DFT results

According to QSGW with the vertex, cubic spinel ZnGa2O4 has a band gap by QSGW with the vertex of 5.96 eV and a least direct gap by QSGW with the vertex of 6.17 eV.

According to r²SCAN+rVV10, a Fm-3m aluminum (100)/Pm-3m YZn (100) stack has a work of separation of 2.38 J/m², a shortest distance across of 2.87 Å and a contact potential of 1.10 eV.

According to r²SCAN+rVV10, I4/mcm Ta5Ge3(101) on Fdd2 Ag2O3(010) has a shortest distance across of 1.81 Å and an interface dipole of -2.20 eV.

At the DFT (r2SCAN) level, Heusler ScAu2In shows a formation energy of -0.69 eV per atom.